Calculated properties

r2SCAN meta-GGA predicts that F6 Mg1 Se1 (P2₁/c) has a field gradient Vzz (Mg) of -0.097 ×10²¹ V/m², a field gradient's asymmetry (Mg) of 0.59, a quadrupole coupling size (Mg) of 0.468 MHz, a highest NQR line (Mg) of 0.132 MHz, a field gradient Vzz (Se) of -0.45 ×10²¹ V/m² and a field gradient's asymmetry (Se) of 0.54.
r2SCAN+U gives Ac2 Al1 O6 V1 (C2/m) a sizes of spin moments (with spin-orbit coupling, V) of 1.49 μB.
r2SCAN meta-GGA predicts that Mg4In3Sn2 (P-1) has an elastic constant (C45) of 0.1 GPa, an elastic constant (C46) of -0.3 GPa and an elastic constant (C56) of -1.8 GPa.
r2SCAN+rVV10 predicts that Mn2 Te6 Ti1 Tl2 (C2/m) has a mean Bader basin volume (Tl) of 30.6 Å³, a mean Bader basin volume (Mn) of 13.1 Å³, a mean Bader basin volume (Ti) of 11.2 Å³ and a mean Bader basin volume (Te) of 38.2 Å³.
r2SCAN meta-GGA gives Al10 O19 Si2 (Pm) a distance to the next valence band of 0.32 eV.
r2SCAN meta-GGA gives Cu1 In1 N2 Ti4 (P-6m2) a colour CIELAB (L*) of 76, a colour CIELAB (a*) of -2, a colour CIELAB (b*) of 0.00 and a colour CIELAB (C*) of 2.
r2SCAN+rVV10 predicts that As2 Ge1 Rb2 (Ibam) has a quadrupole coupling size (Ge) of 3.76 MHz, a highest NQR line (Ge) of 0.587 MHz, a field gradient Vzz (As) of -22.5 ×10²¹ V/m², a field gradient's asymmetry (As) of 0.74, a quadrupole coupling size (As) of 169 MHz and a highest NQR line (As) of 91.8 MHz.
HSE06 hybrid DFT predicts that Cd1 Cr1 F6 Tl1 (Imma) has a calculated band gap of 5.1 eV.